Computed values

formula	case	functional	remark	quadrupole coupling C_Q of ¹¹⁵In [MHz]
amorphous In-Zn oxide (In:Zn = 5:1)	In atom (bonded to 6 O at 2.10 to 2.29 Å) (the higher in coupling of 2 such), defect-free, quenched sample 6	HSE06 on r²SCAN geometries	such values missed their lab check, which had only other elements; a learned potential made the glass; the sign means little, as η is near 1	109